DFT results

According to RPBE, a (110)-oriented surface of B2 ScAl (film thickness 21.3 Å) has a density of states within about 0.2 eV of the Fermi level of 0.505 states/eV per atom. According to WC, a (11-20)-oriented surface of CdCrSe2 (R3m) (film thickness 6.2 Å) has a density of states within about 0.2 eV of the Fermi level of 0.376 states/eV per atom, a spin polarisation near the Fermi level of 100 % and a largest spin moment on one atom of 4.127 μB. At the DFT (PBE) level, a (001)-oriented surface of WMo2 (Fmmm) (film thickness 13.3 Å) shows a density of states within about 0.2 eV of the Fermi level of 0.765 states/eV per atom. According to DFT (PBEsol), the (100) surface of Co2C (Pnnm) (10.8 Å film) has a density of states within about 0.2 eV of the Fermi level of 0.932 states/eV per atom, a spin polarisation near the Fermi level of -38.78 % and a largest spin moment on one atom of 0.852 μB. At the optB88-vdW level, a (100)-oriented surface of NbMo (Cmmm) (film thickness 9.7 Å) shows a density of states within about 0.2 eV of the Fermi level of 1.309 states/eV per atom. At the DFT-LDA level, a (100)-oriented film of indium bismuthide (InBi) (about 12 Å thick, with arsenic in place of the outermost bismuth) (remark: doubtful) shows a density of states within about 0.2 eV of the Fermi level of 0.261 states/eV per atom. At the DFT-LDA level, the (110) surface of B2 IrAl (Pm-3m) (10.6 Å film) shows a density of states within about 0.2 eV of the Fermi level of 0.325 states/eV per atom. At the optB88-vdW level, the (100) surface of PtPdGeSi (Pmn21) (7.1 Å film) shows a density of states within about 0.2 eV of the Fermi level of 0.395 states/eV per atom. At the DFT (PBE) level, a (111)-oriented surface of TaRu3 (Pm-3m) (film thickness 4.5 Å) shows a density of states within about 0.2 eV of the Fermi level of 1.169 states/eV per atom. At the revPBE level, a (10-10)-oriented surface of NiAs-type nickel(II) telluride (P63/mmc) (film thickness 13.8 Å) shows a density of states within about 0.2 eV of the Fermi level of 0.617 states/eV per atom. According to DFT (PBEsol), a (001)-oriented surface of MnFeO2 (I41/amd) (film thickness 4.5 Å) has a density of states within about 0.2 eV of the Fermi level of 0.493 states/eV per atom, a spin polarisation near the Fermi level of -65.06 % and a largest spin moment on one atom of 4.629 μB. At the DFT (PBE) level, a (001)-oriented surface of distrontium cuprate (Sr2CuO3) (Immm) (film thickness 12.7 Å) (remark: doubtful) shows a density of states within about 0.2 eV of the Fermi level of 0.118 states/eV per atom. At the WC level, a (010)-oriented surface of TiAl2 (Cmmm) (film thickness 18.2 Å) shows a density of states within about 0.2 eV of the Fermi level of 0.469 states/eV per atom. At the vdW-DF2 level, a (10-10)-oriented surface of manganese antimonide (MnSb) (P63/mmc) (film thickness 6.9 Å) shows a density of states within about 0.2 eV of the Fermi level of 0.596 states/eV per atom, a spin polarisation near the Fermi level of 12.85 % and a largest spin moment on one atom of 3.480 μB. According to DFT (PBE), Hf2CO (R-3m) has a density of states within about 0.2 eV of the Fermi level of 0.257 states/eV per atom and a mean Fermi velocity of 7.388 10⁵ m/s. At the DFT (PBE) level, VWSi4 (Cmmm) shows a density of states within about 0.2 eV of the Fermi level of 0.322 states/eV per atom.